Computed values

Hg2ZnTeS2 [Imm2], (100) surface, 6.4 Å film
functional: Stillinger-Weber (force field)
surface energy: 0.7 J/m²

(001)-oriented GaLuO3 surface [C2/m], film thickness 11.9 Å
functional: MACE-MPA-0 (machine-learned potential)
surface energy: 1.5 J/m²

(001)-oriented PdNbSi surface [Pnma], film thickness 11.1 Å
functional: GGA-PBEsol
surface energy: 2.5 J/m²

MgCdTe2 [P3m1], (11-20) surface, 9.1 Å film
functional: PBE+D3(BJ)
remark: doubtful: it includes the strain energy of another functional's geometry
surface energy: 0.4 J/m²